First-principles data

HSE06 on r2SCAN geometries run on InGaZnO₄ in the amorphous state, O atom (bonded to 1 In, 1 Ga and 1 Zn; 2.93 Å from the defect) at interstitial H (charge -1; as a hydroxyl; nearest metals Zn at 2.6 Å, Zn at 2.7 Å, In at 2.7 Å, Ga at 3.1 Å and Ga at 3.3 Å) (remark: such values missed their lab check; a learned potential made the glass; metals trap two of the electrons, and in HSE06 such forms are almost never as stable as charge +1; includes a lasting rearrangement of the glass) finished: ¹⁷O quadrupole coupling constant (C_Q) = 4.58 MHz